Simulation summary

Within mTASK, ordered Ga0.625Al0.375Se0.875S0.125 (P3m1) (external pressure of 0.5 GPa) is found to have a hole effective mass (harmonic mean over directions) of 1.849 m_e.
Within PBEsol+DMFT, Y4PdAu2Zn (R-3m) (+1% uniaxial strain along [11-20]) is found to have a largest screened d-shell local moment in the paramagnetic phase of 0.000 μB, a largest instantaneous d-shell magnetic moment of 0.729 μB and a ratio of the quasiparticle effective mass to the band mass of 1.001.
ordered CoS0.5Se0.5 (I-42d) was studied in PBEsol (remark: without LO-TO splitting), where its top zone-centre optical mode equals 440 1/cm.
Within SevenNet-0 (machine-learned potential), Ga2NiFe (P4/mmm) is found to have a volume per atom of 12.3 Å³ per atom.
Within DSH, LaLiCdAs2 (P3m1) (-0.75% biaxial strain in the (0001) plane) is found to have a computed direct gap E_g,dir of 1.631 eV.
Within vdW-DF-cx, RhMoTi2 (Pm-3m) (remark: doubtful: it includes the strain energy of another functional's geometry) is found to have a total energy with respect to the Fm-3m-ordered phase of 1.337 meV/atom.
Mn4P3 (C2/m) (at the lattice parameters of Mn4As3) was studied in HISS, where its density of states N(E) averaged over approximately E_F ± 0.4 eV equals 0.332 states/eV per atom, its spin polarization near the Fermi level equals -5.70 % and its maximum local spin moment equals 4.008 μB.
CdHg3MgTe5 (R3m) (at 1.5 GPa) was studied in r2SCAN, where its volume per atom equals 33.9 Å³ per atom.
Within PBEsol, GaFeMo (Imm2) (spiral order, spins rotating in 120° steps) is found to have a computed band gap of 0.00 eV.
Mo2V3NbSi2 (Pmm2) (+0.5% uniaxial deformation along [010]) was studied in r2SCAN, where its computed band gap equals 0.00 eV.
Cu2NiFe (P4mm) was studied in PBEsol, where its E_f equals 0.04 eV per atom.
Within r2SCAN, Ta5Sc (Cm) (external pressure of 1 GPa) is found to have a density of states N(E) averaged over approximately E_F ± 0.2 eV of 0.952 states/eV per atom.